Calculated properties

Within r2SCAN, laurionite-type PbOHI is found to have an electron DOS effective mass of 1.3 m_0, a 300 K effective density of conduction-band states NC of 3.7e+19 cm⁻³, a ΔE to next CB of 0.00 eV, a hole effective mass of 1.3 m_0, an effective hole mass for density of states calculations of 2.7 m_0 and a 300 K effective density of valence-band states NV of 1.1e+20 cm⁻³.
Within r2SCAN+rVV10, C₆H₁₀CuLi₂O₁₁ in P1̄, triclinic is found to have an electron DOS effective mass of 15 m_0, a 300 K effective density of conduction-band states NC of 1.5e+21 cm⁻³, an energy offset of the next same-spin conduction band of 0.00 eV, a spin splitting between the conduction band edges of 2.38 eV, a hole effective mass of 49 m_0 and an effective hole mass for density of states calculations of 19 m_0.
Within r2SCAN, AgPt2S3 in P-3m1 is found to have an electron DOS effective mass of 1.1 m_0, a 300 K effective density of conduction-band states NC of 3.1e+19 cm⁻³, a ΔE to next CB of 1.15 eV, a hole effective mass of 0.77 m_0, an effective hole mass for density of states calculations of 1.9 m_0 and a 300 K effective density of valence-band states NV of 6.4e+19 cm⁻³.
AgAcS₂ in P4̄2₁m, tetragonal was studied in r2SCAN+rVV10, where its electron DOS effective mass equals 0.32 m_0, its 300 K effective density of conduction-band states NC equals 4.5e+18 cm⁻³, its ΔE to next CB equals 0.83 eV, its hole effective mass equals 1.0 m_0, its effective hole mass for density of states calculations equals 1.0 m_0 and its 300 K effective density of valence-band states NV equals 2.7e+19 cm⁻³.